With r²SCAN, we obtain for interstitial Rh in Rh2Si in Pnma (remark: not checked against measurements) an E_f,eff (300 °C, stoichiometric composition) of 4.14 eV. With r2SCAN+rVV10, we obtain for the reaction O-H* + MoOCl4 → O-MoOCl3* + HCl on amorphous Al2O3 with 7.2 OH per nm² (1.11 nm² cell) (remark: not checked against measurements; one patch of a glass that a learned potential made; other bonds change too; the slab has a lower form) a ΔEr for forming the adsorbed products from the non-interacting reactants of -1.69 eV, an overall reaction energy, separated reactants to separated products of -1.16 eV and a by-product desorption energy of 0.53 eV. Calculations on acetic acid adsorbed on Si(100)-(2×1), with one H on each dimer atom (coverage 0.85 per nm², reacted: 1 of its O on 1 Si, 1 of its C on 1 Si, inserted into a surface bond, and in the surface 1 Si-Si bond opened) with r2SCAN+rVV10 (remark: not checked against measurements; other products may be lower) yield an adsorption energy of the reacted state relative to the gas-phase molecule (negative if exothermic) of -0.67 eV. With HSEsol, we obtain for Cu on Sn's site in rutile SnO2 in P42/mnm (in its lowest form at each charge) (remark: the spin is unsure; not checked against measurements) a relaxation volume in charge state 0 of -4.4 Å3. Calculations on an O atom (bonded to 3 In; 3.47 Å from the defect) at interstitial H (charge -1; as a hydroxyl; nearest metals In at 2.6 Å, In at 2.7 Å, In at 2.7 Å, In at 2.8 Å and In at 2.9 Å) in glassy In2O3 with LAK on r2SCAN geometries (remark: such values missed their lab check; a learned potential made the glass; it may ionize in a larger cell; metals trap two of the electrons, and in HSE06 such forms are almost never as stable as charge +1) yield a ¹⁷O NMR quadrupolar coupling parameter C_Q of 4.66 MHz. With ωB97M-V/SMD//B3LYP-D4, we obtain for the Si-O bond-breaking step in wet etching of Ga silicate by aqueous OH⁻ (cluster model Si(OH)3-OGa(OH)2(H2O)) (3 additional explicit H₂O, etchant at 1 mol L⁻¹, associative reaction path) (remark: this method missed its lab check; the metal has fewer neighbors than in many solids, so may react far more easily than its film; the metal may hold too few waters; forms with a further bridge, which can be much lower, were left out) a gas-phase electronic component of the free-energy barrier at 25 °C of 141.6 kJ mol⁻¹, an implicit solvation term in ΔG‡ (25 °C) of -30.3 kJ mol⁻¹, a contribution of the zero-point energy change to the free energy of activation at 25 °C of -9.2 kJ mol⁻¹, a thermal enthalpy component of the free energy barrier at 25 °C of -2.9 kJ mol⁻¹ and an entropic component of the activation free energy (−TΔS, 25 °C) of 5.3 kJ mol⁻¹. With PBE0-D3(BJ)//ωB97X-D3(BJ), we obtain for the fragmentation of an isolated AlH2(NCO) molecule into AlH2⁻ and NCO upon electron attachment (remark: not checked against measurements) an Eth (thermochemical, 0 K) of 4.20 eV. With r2SCAN + dilute-defect thermodynamics, we obtain for a palladium-on-silicon antisite defect in Pd2Si (palladium silicide) in P-62m (crystallographic site, multiplicity 2, oriented site-symmetry symbol -6.., lowest-energy form of this kind found) (remark: not checked against measurements; the crystal distorts easily, so it may depend on the cell) an effective formation energy at 300 °C in the stoichiometric crystal of 1.53 eV, an effective formation energy at 300 °C with 0.2 at.% excess Pd of -0.03 eV and an effective formation energy at 300 °C with 0.2 at.% excess Si of 2.46 eV. With HSE06 on r2SCAN geometries, we obtain for a Ga atom (bonded to 5 O; 3.02 Å from the defect) at an O vacancy holding two H (charge +2; as one H on metal and a hydroxyl; the missing O was bonded to 2 Ga and 1 Zn; nearest metals Ga at 1.8 Å, Ga at 1.9 Å, Zn at 2.5 Å, Zn at 3.9 Å and Ga at 3.9 Å) in amorphous InGaZnO4 (remark: such values missed their lab check; a learned potential made the glass) a ⁷¹Ga quadrupole coupling constant (C_Q) of 13.5 MHz. Calculations on the reaction O-H* + Ru(chd)(CO)3 → O-Ru(CO)3(chd·H)* (Ru(chd)(CO)3 = tricarbonyl(1,3-cyclohexadiene)ruthenium) at a full inhibitor layer of acetic acid (bound by AcOH + OH* → C2H3O2* + H2O; 3.4 per nm²) on amorphous SiO2 film surface with an areal OH density of 4.1/nm² (cell footprint 1.45 nm², gas pressure set to 10 Pa) with transition-state theory on rev-vdW-DF2//r2SCAN+rVV10 (remark: not checked against measurements; one patch of a glass that a learned potential made; the slab has a lower form; with estimated vibrations) yield a common logarithm of the forward reaction rate coefficient (per second, from the adsorbed state) at 250 °C of -16.8. With GGA-PBEsol, we obtain for the Σ43 (556)[1-10] symmetric tilt grain boundary in bcc Mo (remark: the same calculation in r2SCAN missed its lab check) a grain boundary energy of 2.018 J/m2. With HSE06 ΔSCF on r2SCAN+rVV10 geometries, we obtain for an O atom (in C6H15O3Ti; bonded to C and Ti) of the adsorbed product of the step O-Ti(OiPr)3* + H2O → O-Ti(OH)(OiPr)2* + iPrOH (earlier: Ti(OiPr)4 binds at O-H and loses OiPr as iPrOH) on hydroxylated anatase TiO2(001) surface (4.7 terminal OH/nm²) (coverage 0.78 × 10¹⁴ cm⁻²) (remark: its lab check passed, but had no case like this; the real surface's full reconstruction is left out; the product may have lower forms) an O 1s core ionization energy (relative to the vacuum level of the surface with no adsorbate, calibrated using one experimental peak) of 536.62 eV and an O 1s chemical shift referenced to the substrate's own O 1s line of 0.87 eV. With RPBE//rev-vdW-DF2, we obtain for RuO(CH2CHCHCH2)* → RuO* + CH2CHCHCH2* on Ru(0001) an activation energy (Ea) relative to the adsorbed reactant state of 0.53 eV. With HSE06 on r2SCAN geometries, we obtain for an O atom (bonded to 2 In, 1 Ga and 1 Zn; 2.93 Å from the defect) at an O vacancy holding two H (charge 0; as two H on metals; the missing O was bonded to 3 In; nearest metals In at 1.9 Å, In at 2.2 Å, In at 2.3 Å, Zn at 2.9 Å and Zn at 3.2 Å) in amorphous In-Ga-Zn oxide (In:Ga:Zn = 4:2:3) (remark: such values missed their lab check; a learned potential made the glass) a ¹⁷O NMR quadrupolar coupling parameter C_Q of 2.62 MHz. Calculations on an O atom (bonded to 4 In; 3.71 Å from the defect) at an O vacancy holding one H (charge +1; as H on metal; the missing O was bonded to 3 In and 1 Zn; nearest metals Zn at 2.0 Å, In at 2.2 Å, In at 2.2 Å, In at 2.7 Å and Zn at 3.3 Å) in non-crystalline In-Zn oxide of metal composition In:Zn = 1:1 with r²SCAN (remark: such values missed their lab check; a learned potential made the glass) yield a ¹⁷O NMR quadrupolar coupling parameter C_Q of 6.19 MHz and an asymmetry ηQ of the quadrupole coupling tensor of 0.46. With HSE06 + one-dimensional multiphonon theory, we obtain for osmium substituting for silicon in β-silicon nitride (overall spin moment 0 μB when the defect charge is 0, 1 μB when it is -1) (remark: from an extrapolated curve; depends on where the coupling is taken; such values missed their lab check badly, and real capture can be far faster) an electron capture cross section by direct multiphonon emission at 300 K for the defect in charge state 0 of 6e-21 cm², an electron capture cross section by direct multiphonon emission at 150 K for the defect in charge state 0 of 2.4e-21 cm², an electron capture cross section by direct multiphonon emission at 450 K for the defect in charge state 0 of 2.1e-20 cm², a direct multiphonon rate coefficient for electron capture at T = 300 K into the defect with initial charge q = 0 of 8.3e-14 cm³/s and an Ea of the electron capture cross section around 300 K, defect initially in charge state 0 of 0.06 eV. Calculations on the reaction CH3CH* → CH3* + CH* on Si-terminated Mo5Si3(110) with optB88-vdW//rev-vdW-DF2 (remark: the same calculation in rev-vdW-DF2 missed its lab check) yield an activation energy (Ea) relative to the adsorbed reactant state of 1.69 eV. With ωB97M-V//ωB97X-D3(BJ), we obtain for the gas-phase dissociative electron attachment e⁻ + PI2 → PI + I⁻ (remark: not checked against measurements) an Eth (thermochemical, 0 K) of -0.95 eV. Calculations on a free-standing (110) film of 8 cation layers cut from monoclinic (P21/c) HfO2 (with 5 H2O taken up on each face per 38 Å² cell) with r2SCAN+rVV10 (remark: the same calculation in HSE06 missed its lab check; some molecules are loosely bound and turn easily; sensitive to the arrangement of H; the k-mesh can miss a band edge) yield an IP (bulk VBM, average of both sides) of 6.70 eV. Calculations on Ni on Nb's site in Al3Nb in I4/mmm (D022 structure) with r2SCAN + defect scattering theory (remark: not checked against measurements; only the initial slope, as a whole at.% may add far less) yield a direction-averaged residual resistivity per atomic percent in the dilute limit of 91.7 μΩ cm per at.%, a specific residual resistivity along the a axis (dilute limit) of 105 μΩ cm per at.% and an out-of-plane (c-axis) residual resistivity per at.%, dilute limit of 64.1 μΩ cm per at.%. Calculations on rutile TiO2 with 2 Ga for Ti and 1 O vacancy in 16 formula units (lowest arrangement found, stress-free, space group Cm) with r2SCAN+rVV10 (remark: not checked against measurements) yield a CN_eff(Ga) of 5.4, a Δr_max(Ga) from the ideal site of 0.30 Å and a Δr_max(O) from the ideal site of 0.18 Å. Calculations on aqueous-phase Si–C scission by NH2O⁻ in the Si(OH)3-CH2SiH3 cluster model of SiC or SiCO (3 additional explicit H₂O, etchant at 1 mol L⁻¹, associative reaction path) with ωB97M-V/SMD//B3LYP-D4 (remark: this method missed its lab check; B3LYP-D4 and ωB97M-V disagree, so the saddle may be misplaced) yield a gas-phase electronic component of the free-energy barrier at 25 °C of 91.2 kJ mol⁻¹, an implicit solvation term in ΔG‡ (25 °C) of 31.4 kJ mol⁻¹, a contribution of the zero-point energy change to the free energy of activation at 25 °C of -3.8 kJ mol⁻¹, a thermal enthalpy component of the free energy barrier at 25 °C of -2.3 kJ mol⁻¹ and an entropic component of the activation free energy (−TΔS, 25 °C) of 8.4 kJ mol⁻¹. With optB88-vdW//r2SCAN+rVV10, we obtain for the reaction [C4H9S]* + MoO2Cl2 → Cl* + [C4H9S]MoO2Cl at a full inhibitor layer of butanethiol (bound by BuSH → C4H9S* + ½ H2; 5.4 per nm²) on bare (111) face of platinum (1.67 nm² of surface per supercell) (remark: not checked against measurements) an overall reaction energy, separated reactants to separated products of 1.04 eV. Calculations on fcc-Rh(111)/rs-TaN(111)/fcc-Rh(111) with an Ta-terminated, 3-atomic-layer TaN film (written from the bottom layer up, lattice-matched with 4:3:4 surface cells, strains up to 0.1%, close-packed rows misoriented by 30° at the lower interface and 30° at the upper, upper lead a twin of the lower) with PBEsol + Landauer transport (remark: the same calculation in r2SCAN missed its lab check on sharp joins of pure metals; an idealized interface) yield a resistance-area product of 0.998 fΩ m², a mean electron reflectance of 68.8 % and an areal Landauer conductance of 0.6890 ×10¹⁵ S/m². Calculations on one Mg adatom on unsupported graphene with a tri-vacancy with HSE06+rVV10 on r2SCAN+rVV10 geometries (remark: not checked against measurements; leaving the opening costs more) yield an Eb for penetration through the sheet, from the landing site of 0.38 eV. With HSE06, we obtain for the nitrogen interstitial in monoclinic zirconium dioxide (remark: a lower state may be missing; the guest may have taken a host atom's site; the host's gap may be too narrow; this method missed its lab check) a (-3/-1) thermodynamic transition level above the valence band edge of 3.81 eV and a (-3/-1) thermodynamic transition level below the conduction band edge of 1.46 eV. With B2GP-PLYP-D3(BJ)//ωB97X-D3(BJ), we obtain for the gas-phase dissociative ionization e⁻ + AlCl2(NCO) → AlCl(NCO)⁺ + Cl + 2 e⁻ (remark: not checked against measurements) an Eth (thermochemical, 0 K) of 12.65 eV. With ωB97M(2)//PBE0-D3(BJ), we obtain for the gas-phase reaction [Y(OSiMe3)3]2 → 2 Y(OSiMe3)3 (remark: not checked against measurements) a dissociation enthalpy at 298 K of 309.4 kJ mol⁻¹. With PBEsol + Landauer transport, we obtain for Si at the Σ3 (112)[1-10] symmetric tilt grain boundary in fcc Ir (substituting for Ir, 5.52 solute atoms per nm²) (remark: the same calculation in r2SCAN missed its lab check on pure metals' clean boundaries; may not be converged) a change in specific resistance relative to the clean grain boundary of 0.194 fΩ m², a resistance-area product of 0.757 fΩ m², a mean electron reflectance of 60.4 % and an areal Landauer conductance of 0.7979 ×10¹⁵ S/m². Calculations on ruthenium substituting for cadmium in cubic cadmium sulphide in F-43m with HSE06 yield a nearest-neighbor Ru-S distance (charge state +2) of 2.24 Å, a Ru off-site displacement, q = +2 of 0.03 Å, a nearest-neighbor Ru-S distance (charge state 0) of 2.47 Å and a Ru off-site displacement, q = 0 of 0.02 Å. With r²SCAN, we obtain for polar orthorhombic (Pca21) Hf0.5Zr0.5O2 with Sc on 6.25% of the cation sites and compensating vacancies on 1.56% of the O sites ((001) film at -3% biaxial strain, one quasi-random Hf15Zr15Sc2O63 cell, uniform polarization reversal through the tetragonal structure) (remark: the same calculation in r2SCAN+rVV10 missed its lab check; real films switch at far lower fields) an Ec (intrinsic, max. path slope, forward) of 11.9 MV/cm and an intrinsic switching field from the maximum slope of the energy path, backward of 11.5 MV/cm. With PBEsol ΔSCF on r2SCAN+rVV10 geometries, we obtain for a Cl atom (in Cl3Si; bonded to Si; Cl-Si 2.04 Å) of reacted SiCl4 (split into Cl3Si (on F) and Cl (on Al)) on AlN(0001), with three F for every four top Al atoms (coverage 1.00 per nm²) (remark: its lab check passed, but had no case like this; the slab has an unscreened polarization field; the slab's own field lowers the top's lines by roughly 0.55 eV against the substrate's; other products may be lower) a Cl 2p3/2 core ionization energy (relative to the vacuum level of the surface with no adsorbate, calibrated using one experimental peak) of 207.00 eV.